Simulation summary

With r2SCAN+rVV10, we obtain for one Kr atom in SnO2 with an amorphous structure (at one cell's bottleneck, in a ring of 6 Sn and 6 O atoms, centred 1.59 Å from the nearest atom of the undisturbed glass, closest contact Kr to O 2.48 Å) (remark: not checked against measurements; a learned potential made the glass; bonds of the glass change; a lower path may be missing) an activation energy for permeation, from the gas phase to the top of the easiest path through the glass of 6.27 eV, a migration energy Em (deepest site to the peak of the lowest-barrier path across the glass) of 3.94 eV and a change in the permeation barrier due to zero-point motion of 0.02 eV.
With HSE06 on r2SCAN geometries, we obtain for Mn on Si's site at the Lomer edge dislocation in elemental silicon (Fd-3m, cubic) (Burgers vector 1/2⟨110⟩, line along ⟨110⟩, glide plane (001), core structure: 5/7 ring, one defect per 15.4 Å of line) (remark: the same calculation in r2SCAN missed its lab check; may be much too strong, as the cell's other dislocations add to the shear; the crystal between the cell's cores is strongly sheared) a segregation energy to the dislocation with EF at VBM + 0.23 eV, sign chosen so that positive means attraction of 1.24 eV and a segregation energy to the dislocation with EF at VBM + 0.93 eV, sign chosen so that positive means attraction of 1.79 eV.
With r2SCAN+rVV10, we obtain for the band of the Mo-O stretch of O bonded to Mo (one mode per cell) at the reacting site after the step O-MoOCl3* + H2O → O-MoOCl2(OH)* + HCl (earlier: MoOCl4 binds at O-H and loses Cl as HCl) on hydroxylated α-cristobalite SiO2(101) (single silanols, 4.9 OH/nm²) (1.6 nm² cell) (remark: the product may have lower forms) an average length of the stretching bonds of 1.656 Å and a Cartesian interatomic force constant along the bond of 55.4 eV/Å².
Calculations on N on the O site next to an O-site vacancy (N_O–V_O) in zircon (ZrSiO4) (charge 0, spin 1/2, about Cs symmetry, nucleus: Zr with 7 O at 2.06 to 2.24 Å, 3.76 Å from the atom with the most spin) with HSE (remark: this charge is never the stable one; the isotropic part lacks core polarization) yield a ⁹¹Zr dipolar hyperfine term T (A∥ = a_iso + 2T) of -6.52 MHz.
Calculations on the band of the antisymmetric deformation of CH3 bonded to two Zn (2 modes per cell) at the reacting site after the step AlMe2* → AlMe* + Me* (earlier: AlMe3 monomer dissociates at its bond to Me) on uncovered amorphous InGaZnO4 (1.2 nm² cell) with GGA-PBEsol (remark: not checked against measurements; one small patch, and a learned potential made the glass; the product may have lower forms) yield an infrared intensity I⊥ (per cell, field perpendicular to the surface plane) of 0.4 km/mol.
Calculations on the reaction CoI* → Co* + I* on Co(0001) with RPBE//rev-vdW-DF2 (remark: this method puts whole depositions too far uphill) yield an energy of reaction with all species adsorbed separately of -0.13 eV.
With rev-vdW-DF2, we obtain for Ni(CH2CHCH2)* → Ni* + CH2CHCH2* on the Al-terminated (10-11) surface of Ni2Al3 (remark: this method puts whole depositions too far uphill) an energy of reaction with all species adsorbed separately of 0.06 eV.
With HSE06 ΔSCF on r2SCAN+rVV10 geometries, we obtain for a C atom (bonded to 2 F and C; one of 2 alike) of intact adsorbed hexafluorobutadiene on HfO2(-111) (monoclinic, fluorinated, F coverage 18.3 nm⁻²) (coverage 0.76 per nm²) (remark: not checked against measurements; the surface is metastable, as it has a lower form) a BE(C 1s) − BE(C 1s, C bonded to 2 F and C in C4F6 gas) of -0.46 eV.
Calculations on an O atom (bonded to 3 In and 1 Zn; 2.76 Å from the defect) at an O vacancy holding one H (charge -1; as H on metal; the missing O was bonded to 3 In; nearest metals In at 1.7 Å, In at 1.9 Å, In at 2.2 Å, In at 3.3 Å and In at 3.7 Å) in amorphous In-Zn mixed oxide with a molar In-to-Zn ratio of 2:1 with r²SCAN (remark: not checked against measurements; a learned potential made the glass; it may ionize in a larger cell; metals trap two of the electrons, and in HSE06 such forms are almost never as stable as charge +1; without the cell's charged background, about 0.2 eV higher per unit of positive charge; with the core hole its sign may differ) yield an O 1s XPS binding energy shift (initial-state approximation) referenced to the mean of all O sites in the defect-free film of 0.69 eV and an initial-state O 1s core-level binding energy shift relative to the same atom in the defect-free structure of -0.09 eV.
Calculations on the reaction Ir(cyclo[C(CH2)CHCHCHCH])(cod)* → Ir(cod)* + cyclo[C(CH2)CHCHCHCH]* on Ir(100) (cod: 1,5-cyclooctadiene) with harmonic transition-state theory on rev-vdW-DF2 (remark: this method missed its lab check on barriers; an adsorbate's ring lies on the surface, and has nearly left its metal) yield a log10 of the forward rate constant in s⁻¹ at 200 °C of 7.6, a log10 of the forward rate constant in s⁻¹ at 300 °C of 8.7 and a log10 of the forward rate constant in s⁻¹ at 400 °C of 9.5.
With r²SCAN, we obtain for an O atom (bonded to 1 In, 1 Ga and 1 Zn; 2.78 Å from the defect) at an O vacancy holding one H (charge -1; as H on metal; the missing O was bonded to 1 In, 1 Ga and 2 Zn; nearest metals Ga at 1.5 Å, Zn at 1.9 Å, In at 2.0 Å, Zn at 2.7 Å and Zn at 2.8 Å) in amorphous In-Ga-Zn-O (In:Ga:Zn = 5:1:6) (remark: not checked against measurements; a learned potential made the glass; it may ionize in a larger cell; metals trap two of the electrons, and in HSE06 such forms are almost never as stable as charge +1; without the cell's charged background, about 0.2 eV higher per unit of positive charge; with the core hole its sign may differ) an O 1s XPS binding energy shift (initial-state approximation) referenced to the mean of all O sites in the defect-free film of -0.19 eV and an initial-state O 1s core-level binding energy shift relative to the same atom in the defect-free structure of -0.03 eV.
Calculations on the formation of Si(CH2)(CH3)3 and OH from Si(CH3)4 and a free O atom via gas-phase abstraction with PW6B95-D3(BJ)//ωB97X-D3(BJ) yield a 298 K reaction enthalpy of -4.1 kJ/mol.
With GGA-PBEsol, we obtain for rutile-type TiO2 with 1 B on the Ti sublattice and 1 F on the O sublattice per 16-formula-unit cell (lowest arrangement found, stress-free, space group P1, the ideal rutile cell's axes a ≤ b, single domain at 0 K and fixed strain) (remark: the same calculation in r2SCAN+rVV10 missed its lab check; the rutile cell can't hold a distortion that may lower it; the cell is polar, so this may be a frozen ferroelectric's response; undoped rutile TiO2 comes out much too soft) a ⟨εs⟩ of 168, a static dielectric constant ε0 in the a direction of 127, a static permittivity εb of 134 and a c-axis static dielectric constant of 245.
Calculations on B on the C site next to vanadium on the Si site in 4H-carborundum (P63mc, hexagonal) (4H polytype, charge -1, spin 1/2, on the quasi-cubic site of C and the quasi-cubic site of Si, about Cs symmetry, nucleus: V with 3 C at 1.97 to 1.98 Å and 1 B at 2.00 Å, part of the defect and with the most spin) with PBEsol on HSE06 geometries (remark: a mean over unlike nuclei or directions; sensitive to the k-mesh) yield a Voronoi atomic spin population ρ of 0.850 electrons.
With PBEsol on r2SCAN geometries, we obtain for dissolved Ca in rhodium aluminide (Pm-3m, cubic) (rich limits set by the pure elements or spontaneous vacancies, ignoring other compounds) (remark: the same calculation in r2SCAN missed its lab check; this route is in doubt) an equilibrium activation energy Q for diffusion via Al vacancies in the Rh-rich limit, measured from its lowest-energy site of 2.09 eV and an equilibrium activation energy for diffusion by the Al vacancy mechanism, relative to its most stable site (Al-rich limit) of 4.03 eV.
With RPBE//rev-vdW-DF2, we obtain for the reaction Cu(acac)2(g) + 6 Al(CH3)2Cl(g) → CuAl(s) + 2 Al(acac)(CH3)2(g) + 3 Al(CH3)Cl2(g) + 5 CH3(g) (acac: acetylacetonate) (remark: this method missed its lab check, putting depositions too far uphill) a ΔE_elec of reaction of 3.84 eV, a ΔG at 200 °C with each gas at 1 bar of 1.88 eV, a ΔG at 300 °C with each gas at 1 bar of 1.56 eV and a ΔG at 400 °C with each gas at 1 bar of 1.24 eV.